NbVGe2Sb2 (P4mm) by MGGAC → electronic DOS in a window of about ±0.4 eV centered on the Fermi energy 0.257 states/eV per atom